DFT results

a-SiCN:H (21 at.% H, Si46N32C26H28), one N2 molecule, at the diffusion bottleneck of one model cell, within a ring of 9 silicon, 4 carbon and 5 nitrogen atoms, centred 1.38 Å from the nearest atom of the undistorted glass, with a closest contact of 1.92 Å between N and H by r²SCAN+rVV10 (remark: not checked against measurements; the glass is a bond-switching model; for the intact gas, which may also react with the glass) => percolation barrier for permeation through the glass, measured from the free gas 2.40 eV, diffusion energy barrier ΔE_diff (top of the easiest pathway through the glass, with the lowest-energy site as zero) 2.23 eV, ZPE correction to the activation energy of permeation 0.06 eV
amorphous SiN:H network in which H makes up 20% of the atoms (Si44N62H26 cell), one triplet O2 molecule, at the bottleneck found in one amorphous cell, encircled by 8 Si and 8 N atoms, centered 1.37 Å from the closest unperturbed network atom, O and H making the closest contact at 1.90 Å by PBE0-D3(BJ) on r²SCAN+rVV10 geometries (remark: not checked against measurements; the glass is a bond-switching model; the search can miss sites where the gas takes an electron or reacts; for the intact gas, which may also react with the glass) => percolation barrier for permeation through the glass, measured from the free gas 1.69 eV, diffusion energy barrier ΔE_diff (top of the easiest pathway through the glass, with the lowest-energy site as zero) 1.63 eV